Simulation summary

At the transition-state theory on r2SCAN+rVV10 level, MoCl5 adsorbed on a full inhibitor layer of butylphosphonic acid (bound by BuPO3H2 + OH* → PC4H10O3* + H2O; 0.7 per nm²) on methylated a-SiO₂ (SiOCH model) with 2.8 Si-CH₃ and 1.4 OH per nm² (A = 1.45 nm², P = 10 Pa) (remark: not checked against measurements; one patch of a glass that a learned potential made; the slab may have a lower form; with estimated vibrations) shows a log10(θ) at adsorption-desorption equilibrium for the intact molecule, 400 °C, reactions ignored of -3.2.